Computed values

## CoVS$_{3}$ (P2$_{1}$/m)
DFT-r2SCAN results
volume: 15.1 Å³/atom

## Pd$_{2}$AgSn$_{4}$ (R$\bar{3}$m)
DFT-r2SCAN results
volume: 22.1 Å³/atom

## Ni$_{6}$In$_{2}$SnSb (P$\bar{6}$m2)
DFT-PBEsol results
remark: without LO-TO splitting
top optical phonon: 297 cm-1

## HfNbTi$_{3}$C$_{5}$ (I4mm)
DFT-r2SCAN results
energy of formation: -0.98 eV/atom